Al3Ti intermetallic [I4/mmm], Cl on Al's site near Al on Ti's site, TiAl3 prototype, Pearson symbol tI8 by DFT-r2SCAN => Ω_rel (supercell size: 256 sites) 5.2 Å^3, minimum interatomic distance between the defect atom and Ti 2.42 Å, Bader net charge of the chlorine atom forming the defect -0.98 e
θ-Al2O3, complex formed by fluorine on the oxygen site and magnesium on the aluminum site, ground-state configuration in each charge state by DFT-HSE06 (remark: not checked against measurements) => relaxation volume in charge state 0 5.7 Å^3, rate of change of formation energy with (001) in-plane biaxial tensile strain at charge 0 -125 meV/%, strain derivative of the defect formation energy under uniaxial tension along [100], charge state 0 -24 meV/%
α-quartz SiO2 [P3221], Sn on Si's site next to interstitial Li, in its lowest form at each charge by DFT-r2SCAN (remark: not checked against measurements) => trace of the relaxation volume tensor for q = +1, EF at the VBM 17.3 Å^3, relaxation volume ΔV_rel of the +1 charge state, Fermi energy at the conduction band edge 32.3 Å^3, rate of change of the formation energy with equibiaxial tensile strain in (001), charge +1, Fermi level at the top of the valence band -90 meV/%, strain derivative of the defect formation energy for uniaxial stress along [100] (tensile strain positive), charge state +1, EF at the VBM, minimum over defect orientations -61 meV/%, max ∂E_form/∂ε for [100] uniaxial stress, tension positive, maximum taken over orientations, charge state q = +1, εF = VBM 9 meV/%
rhombohedral LaAlO3, silicon interstitial, at the energy minimum of the migration path by DFT-PBEsol (remark: rough, as the host's stress is far from linear; depends on the cell's size; a rival form or path lies close; not checked against measurements) => trace of the relaxation volume tensor for q = +4, EF at the VBM 26.9 Å^3, relaxation volume ΔV_rel of the +4 charge state, Fermi energy at the conduction band edge 22.2 Å^3